Simulation summary

- Si(NH)–O–Si(O) dimer terminated by H (left) and OH (right) at +0.5% strain: VASP (PBE, initial state) N 1s CLS -0.82 eV, right-atom Si 2p BE shift 0.92 eV
- HO–Si(O)–O–Si–NH2 dimers at −1% strain: Quantum ESPRESSO (PBE, equivalent core) N 1s CLS 0.11 eV, Si 2p core-level shift of the left atom 2.34 eV
- H2N–Si–Si(CH2)–Br surface dimer under +2% strain: r²SCAN ΔSCF with a full core hole N 1s CLS -0.39 eV
- H2N-Si(O)-O-Si-NH2 dimer model with −1% imposed strain: VASP (PBE, initial state) N 1s CLS -0.02 eV, Si 2p core-level shift of the left atom 0.81 eV
- H3CO–Si(NH)–O–Si–CH3 surface dimer: r²SCAN ΔSCF with a full core hole N 1s CLS -1.01 eV, right-atom Si 2p BE shift 1.21 eV
- H2N–Si(NH)–Si–CH3 surface dimer under +0.5% strain: VASP (PBE, initial state) N 1s CLS 0.37 eV, Si 2p core-level shift of the left atom 0.49 eV, right-atom Si 2p BE shift 0.03 eV
- NC–Si–CH2–Si–F dimers at +1.5% strain: r²SCAN ΔSCF with a full core hole N 1s CLS -1.12 eV, right-atom Si 2p BE shift 1.02 eV
- NC–Si–NH–Si–H surface dimer: Quantum ESPRESSO (PBE, equivalent core) N 1s CLS -1.19 eV, Si 2p core-level shift of the left atom 1.36 eV
- HO–Si(NH)–O–Si(O)–OCH3 surface dimer at a strain of +2%: VASP (PBE, initial state) N 1s CLS -0.73 eV, right-atom Si 2p BE shift 0.73 eV
- HO-Si(NH)-O-Si-CH3 dimer model with +1.5% imposed strain: Quantum ESPRESSO (PBE, equivalent core) N 1s CLS -1.07 eV, right-atom Si 2p BE shift 1.26 eV
- silicon dimer capped by NC (left) and H (right): VASP (PBE, half hole) N 1s CLS -0.98 eV, Si 2p core-level shift of the left atom 0.62 eV, right-atom Si 2p BE shift 0.23 eV